{"compound": "Ba2FeNbO6", "space_group": "P4/mmm", "system": "tantalum substitutional on niobium, 1 of 4 replaced", "method": "PBEsol+DMFT", "remark": "not the ground state", "largest lasting moment of a d shell in the paramagnet [μB]": 4.607, "largest instantaneous moment of a d shell [μB]": 4.649}